First-principles data

## IrF6* dissociation to IrF5* + F* on Al/Ir(211) with 3.7 Al atoms/nm², 1.09 nm² of surface per periodic cell
harmonic transition-state theory on r2SCAN+rVV10//rev-vdW-DF2 results
remark: the same calculation in rev-vdW-DF2 missed its lab check on clean surfaces' barriers; the surface itself rearranges; may be too fast, as any rise to the separated fragments isn't counted
log10 of the reactive uptake coefficient per gas-surface collision at T = 300 °C: 0.0

## the reaction chd* → cyclo[CH2CHCHCHCHCH]* + H* on Ru(0001) precovered with 0.6 cymene per nm², 1.59 nm² cell, chd: 1,3-cyclohexadiene, cymene: p-cymene
harmonic transition-state theory on RPBE//rev-vdW-DF2 results
remark: any barrier to entering the layer is left out; may be too fast, as any rise to the separated fragments isn't counted
base-10 logarithm of the reaction probability per incident gas molecule at 300 °C, if not blocked by the layer: -1.9

## reaction Rh(cod)(Cp)* → Rh(Cp)* + cod* on Rh(211) precovered with 11.2 H per nm², 1.78 nm² cell, cod: 1,5-cyclooctadiene
harmonic transition-state theory on r2SCAN+rVV10//rev-vdW-DF2 results
remark: the same calculation in rev-vdW-DF2 missed its lab check on clean surfaces' barriers; DFT didn't follow the whole path; the slab's lower magnetic state isn't used; may be too fast, as any rise to the separated fragments isn't counted
base-10 logarithm of the reaction probability per incident gas molecule at 300 °C, if not blocked by the layer: 0.0

## reaction MoO2(acac)2* → MoO(acac)2* + O* on Mo(110) precovered with 4.6 H per nm², 1.75 nm² cell, acac: acetylacetonate
harmonic transition-state theory on rev-vdW-DF2 results
remark: this method missed its lab check on clean surfaces' barriers; may be too fast, as any rise to the separated fragments isn't counted
base-10 logarithm of the reaction probability per incident gas molecule at 300 °C, if not blocked by the layer: 0.0